Simulation summary

[rev-vdW-DF2] alpha-cristobalite SiO2 (101) surface carrying 4.9 × 10¹⁴ single silanols/cm², band of the O-H stretch of OH bonded to Al and Hf (one mode per cell) at the reacting site after the step Hf-O-H* + AlMe3 → Hf-O-AlMe2* + CH4 (earlier: HfCl4 binds at O-H and loses Cl as HCl, then H2O replaces the grafted group's Cl with OH, releasing HCl (three times)), 1.6 nm² cell (remark: the product may have lower forms): mean length of the stretching bonds = 0.968 Å